AgCuSn2 (space group P4/mmm)
functional: r2SCAN
crystallographic density Dx: 8.446 g/cc
avg. NN distance rNN: 2.942 Å
lattice constant a: 3.134 Å
c: 8.185 Å
⟨d⟩ from the Cu site to its 12 NNs: 2.963 Å

trigonal CsTiO6I (space group P312, trigonal)
functional: PBEsol+DMFT
largest local d moment surviving at long times in the paramagnet: 0.029 μ_B
maximum short-time (τ = 0) d-shell moment: 1.146 μ_B

hexagonal BaCdPb (space group P63/mmc, hexagonal)
functional: r2SCAN
electronic density of states near the Fermi level (within about 0.2 eV): 0.073 states/eV per atom

V2Al (space group Cmcm)
functional: vdW-DF-cx
electronic density of states near the Fermi level (within about 0.2 eV): 0.886 states/eV per atom

Pt2InSn (space group P4/mmm), on the lattice of Rh2InSn
functional: r2SCAN
in-plane ρλ product: 10.65 10⁻¹⁶ Ω m²
ρλ product along [001]: 8.969 10⁻¹⁶ Ω m²

rhombohedral La2IrTe (space group R-3m, rhombohedral)
functional: HSE06
bulk modulus B: 67 GPa

tetragonal YNbGe (space group P4/nmm, tetragonal)
functional: r2SCAN
remark: doubtful: the average over energy may be far from the value at the Fermi level itself, and can even change the other way
electronic density of states near the Fermi level (within about 0.2 eV): 1.015 states/eV per atom

tetragonal ScZr3Ga2 (space group P-4m2, tetragonal)
functional: PBEsol
electronic density of states near the Fermi level (within about 0.2 eV): 0.859 states/eV per atom
free-carrier plasma energy averaged over all directions: 3.265 eV
bare in-plane plasma frequency ωp,ab: 3.501 eV
ħω_p,c: 2.734 eV
orientationally averaged ρλ figure of merit: 15.71 10⁻¹⁶ Ω m²
in-plane ρλ product: 13.43 10⁻¹⁶ Ω m²

Cs2PbZnF6 (space group Fm-3m), on the lattice of Rb2PbZnF6
functional: r2SCAN
static relative permittivity: 9.9

orthorhombic MoCo2 (space group Cmcm, orthorhombic), at 5 GPa
functional: r2SCAN+rVV10+SOC
cell volume per atom: 11.5 Å³ per atom

tetragonal CsKH2I4 (space group I422, tetragonal), at 1 GPa
functional: CHGNet 0.3.0 (machine-learned potential)
lowest zone-centre optic mode frequency (negative when imaginary): -654.6 1/cm

CsBaSbBr6 (space group P312)
functional: SCAN
remark: doubtful: it includes the strain energy of another functional's geometry
formation energy: -1.68 eV/atom